Calculated properties

Q: What does a mean-field microkinetic model on optB88-vdW//rev-vdW-DF2 (worse than guessing on published processes) give for thermal (plasma-free) ALD of Rh on Rh(100), Rh(acac)(CO)2 + H2O chemistry (doses: 10 Pa for 2 s then 100 Pa for 10 s, with 5 s purges, acac: acetylacetonate) (remark: this model missed its lab check; the model has no sink for the precursor's carbon, so any that stays limits growth; saturation is unsure, as dense layers rebuild the surface; self-limited growth)?
A: The net per-cycle Rh growth at 200 °C is 2.7 atoms/nm², the net per-cycle Rh growth at 300 °C is 4.0 atoms/nm² and the net per-cycle Rh growth at 400 °C is 4.1 atoms/nm².